Simulation summary

Calculations on HoCo6Ge6 [P6/mmm] with DFT-r2SCAN yield an unscreened Drude plasma frequency ħω_p of 2.20 eV, a lowest plasmon excitation energy of 19.19 eV, a solar absorptance of an opaque sample of 47 %, a visible light transmittance of a 10 nm film of 26 % and an average imaginary part of the interband relative permittivity (800–2500 nm) of 43. With r2SCAN+SOC, we obtain for tetragonal pentaboron nonahydride [No. 107] a valence-band spin-splitting energy of 0.00 meV and a conduction-band spin splitting of 0.00 meV. With DFT-HSE06, we obtain for monoclinic Ba$_2$Hg(BO$_3$)$_2$ [No. 12] a calculated direct gap E$_g$^dir of 2.95 eV, a calculated band gap in the presence of spin-orbit coupling of 2.91 eV and a calculated minimum direct band gap with spin-orbit coupling of 2.91 eV. With DFT-r2SCAN, we obtain for Mg5PdZn4 [P4/mmm] a shear modulus μ of 27.7 GPa, a Young's modulus E of 72.7 GPa, a Poisson coefficient of 0.31, a ρ$_{calc}$ of 4.78 g/cm³, a bulk modulus of 63.9 GPa and an A$_U$ of 5.9.